When a slab model of the orthorhombic Pca21 Hf0.5Zr0.5O2 (111) surface (free-standing, 8 cation layers) (polar axis c, Hf and Zr in alternate planes, in-plane lattice relaxed, with areas as cut, bare) is calculated with r2SCAN+rVV10 (remark: not checked against measurements), the mean bond length in cation layer 7 (counted from the polarization's positive face) is 2.129 Å and the mean bond length in cation layer 8 (counted from the polarization's positive face) is 2.111 Å. We ran r2SCAN+rVV10 on a slab model of the orthorhombic Pca21 HfO2 (101) surface (free-standing, 8 cation layers) (1×2 slab, polar c axis, OH⁻ and H⁺ adsorbed on the positive and negative faces respectively, 1 of each per 73 Å² cell) (remark: not checked against measurements) and found that its mean bond length in cation layer 7 (counted from the polarization's positive face) is 2.113 Å and its mean bond length in cation layer 8 (counted from the polarization's positive face) is 2.066 Å. We ran r2SCAN+rVV10 on a slab model of the orthorhombic Pca21 ZrO2 (011) surface (free-standing, 8 cation layers) (1×2 slab, polar c axis, OH⁻ and H⁺ adsorbed on the positive and negative faces respectively, 1 of each per 76 Å² cell) (remark: not checked against measurements) and found that its mean bond length in cation layer 7 (counted from the polarization's positive face) is 2.139 Å and its mean bond length in cation layer 8 (counted from the polarization's positive face) is 2.076 Å.